compound; symmetry; system; method; remark; result; measured
Nb4Ni; Fmmm; pressure: 8 GPa; DFT (r2SCAN); -; "a 3.371 Å; b-axis length 4.256 Å; lattice parameter c 22.04 Å; mass per unit volume 9.040 g/cm3; average nearest-neighbor distance ⟨dNN⟩ 2.618 Å; shortest Ni–neighbor distance in the first coordination shell 2.554 Å"; -
MnPtNi4; Cmmm; uniaxially strained by -0.75% along [100]; DFT (r2SCAN); -; "a 3.612 Å; b-axis length 10.78 Å; lattice parameter c 3.664 Å; mass per unit volume 11.29 g/cm3; average nearest-neighbor distance ⟨dNN⟩ 2.488 Å; shortest Pt–neighbor distance in the first coordination shell 2.572 Å"; -
InGa3N2As2; P3m1; -; DFT (r2SCAN); -; "a 3.648 Å; lattice parameter c 12.32 Å; mass per unit volume 5.868 g/cm3; average nearest-neighbor distance ⟨dNN⟩ 2.160 Å"; -
LaRhSn3; I4mm; -; DFT (r2SCAN); -; "a 4.783 Å; lattice parameter c 10.97 Å; mass per unit volume 7.916 g/cm3; average nearest-neighbor distance ⟨dNN⟩ 2.744 Å"; -
VAu4; I4/mmm; (001) plane strained biaxially by -3%; DFT (r2SCAN); -; "a 2.767 Å; lattice parameter c 21.44 Å; mass per unit volume 16.97 g/cm3; average nearest-neighbor distance ⟨dNN⟩ 2.756 Å; shortest Au–neighbor distance in the first coordination shell 2.749 Å; longest Au bond length in the first coordination shell 3.013 Å"; -
CaCd2GaAl; C2; -; DFT (r2SCAN); -; "a 6.065 Å; b-axis length 12.12 Å; lattice parameter c 4.247 Å; mass per unit volume 5.391 g/cm3; average nearest-neighbor distance ⟨dNN⟩ 2.765 Å; average distance from Cd to its 5 nearest neighbors 2.799 Å"; -
V5In; Cmmm; -; DFT (r2SCAN); -; "a 4.459 Å; b-axis length 12.49 Å; lattice parameter c 3.120 Å; mass per unit volume 7.062 g/cm3; average nearest-neighbor distance ⟨dNN⟩ 2.508 Å; average distance from In to its 14 nearest neighbors 2.887 Å"; -
MgSc2Ti; Cmmm; -; DFT (r2SCAN); -; "a 4.535 Å; b-axis length 4.536 Å; lattice parameter c 8.593 Å; mass per unit volume 3.046 g/cm3; average nearest-neighbor distance ⟨dNN⟩ 3.064 Å; average distance from Ti to its 12 nearest neighbors 3.080 Å"; -
Mg7Sn; P-6m2; -; DFT (r2SCAN); doubtful: the k-mesh, or the interpolation on it, may be too coarse; "a 6.293 Å; lattice parameter c 5.267 Å"; -
Fe3Ge; Pm-3m; -; DFT (r2SCAN); -; "a 3.663 Å; mass per unit volume 8.112 g/cm3; average nearest-neighbor distance ⟨dNN⟩ 2.590 Å"; a = 3.66 Å (cubic L1_2 (ε1))
MgCdZnO3; P21/m; -; DFT (r2SCAN); -; "a 5.493 Å; b-axis length 3.085 Å; lattice parameter c 7.591 Å; mass per unit volume 6.457 g/cm3; average nearest-neighbor distance ⟨dNN⟩ 2.134 Å; conventional unit cell angle β 90.20 degrees"; -
Zr2N; P42/mnm; -; DFT (r2SCAN); -; "a 5.415 Å; lattice parameter c 3.302 Å; mass per unit volume 6.738 g/cm3; average nearest-neighbor distance ⟨dNN⟩ 2.270 Å; average distance from Zr to its 3 nearest neighbors 2.271 Å"; -